Simulation summary

crystal  space group  system  method  remark  result
ZrSnTe4  Cmc21  under uniaxial strain of +1.5% in the [010] direction  HSE06+D3  -  V/N 32 A^3/atom
In5Ga2BN8  P3m1  -  MACE-MPA-0 (machine-learned potential)  -  V/N 14 A^3/atom
BaCo3Cu2  P6/mmm  -  DFT (PBEsol)  -  magnetic moment 0.7 μB per atom
ordered Mg0.5Hg0.5SnP2  I-4  -  rSCAN  doubtful: it includes the strain energy of another functional's geometry  enthalpy of formation -0.2 eV per atom
SrPtTeO6  P312  -  DFT (r2SCAN)  -  V/N 14 A^3/atom
C14H4S12  P-1  external pressure of 6 GPa  DD-r2SCANH  -  calculated minimum direct band gap 1.758 eV
LuTl3  Pm-3m  -  DFT-LDA  -  mean magnitude of the group velocity on the Fermi surface 7.542 10⁵ m/s
SrMg2Ag4  I4/mmm  under uniaxial strain of +1% in the [110] direction  DFT (PBEsol)  doubtful  N(E) within ~0.2 eV of EF 0.337 states/eV per atom
Au3CuInBi  P3m1  -  PET-OMat-S (machine-learned potential)  doubtful: it relaxed to a cell whose proportions differ from the given one's by over 8%  Voigt–Reuss–Hill shear modulus 9.96 GPa; Hill Young's modulus EH 28.31 GPa; elastic constant C11 110.7 GPa; elastic constant C12 63.25 GPa; elastic constant C13 69.09 GPa; elastic constant C33 58.60 GPa
Ta8Nb2Pt  C2/m  -  DFT (r2SCAN)  -  calculated energy band gap 0.0 eV
Sr2Mg2ZnGa3Si4  Cm  -  DFT (r2SCAN)  -  ρ 4.133 g cm⁻³; avg. NN distance rNN 2.710 Å; lattice parameter a 16.10 Å; cell length b 4.532 Å; lattice constant c 7.592 Å; lattice parameter β (conventional cell) 117.7 °
W3MoO12  I4mm  at 12 GPa  hybrid DFT (HSE06)  doubtful  effective mass of electrons 0.27 m₀
Ca2Zn4AlSn3  C222  -  HSEsol  doubtful  N(E) within ~0.2 eV of EF 0.184 states/eV per atom
FePt3Co8  P2/m  -  DFT (r2SCAN)  doubtful: it includes the strain energy of another functional's geometry  enthalpy of formation -0.1 eV per atom
BaRhF6  R-3m  -  vdW-DF  -  magnetic moment 0.1 μB per atom
ordered In0.2Ga0.4Al0.4P  I-4m2  under biaxial strain of -3% in the (001) plane  PET-OMat-S (machine-learned potential)  -  strain-induced change in total energy 15.43 meV atom⁻¹; average in-plane stress (tensile positive) -3.897 GPa